DFT results

| crystal | space group | case | theory | energy of substitution [eV] |
|---|---|---|---|---|
| Ca3Al2P4 | C2/c | arsenic-for-phosphorus substitution (6-fold site), 1 in 16 | PBEsol | 0.3 |